Simulation summary

At the PBE+D3 level, Ga3Al2N2Sb3 (space group Imm2) shows a density of states within about 0.2 eV of the Fermi energy of 0.151 states/eV per atom, an arithmetic mean of the Voigt and Reuss shear moduli of 37.47 GPa, a modulus of elasticity (Hill average) of 95.70 GPa, a Voigt-Reuss-Hill Poisson ratio ν_VRH of 0.277, a longitudinal sound speed in the polycrystalline material of 4.807 km/s and a transverse elastic wave velocity in the polycrystal of 2.669 km/s.